Simulation summary

When AlScB$_{2}$N$_{4}$ (#6) is calculated with GGA-PBEsol, the density is 3.547 g/cm³, the mean distance to the nearest neighbour is 1.675 Å, the lattice constant a is 4.539 Å, the lattice constant b is 2.902 Å, the lattice constant c is 5.316 Å and the β of the conventional cell is 90.32 °.

We ran PET-OMat-S (machine-learned potential) on the (10-10) face of hexagonal ZnS (6.7 Å thin film) and found that its surface energy is 0.4 J/m2.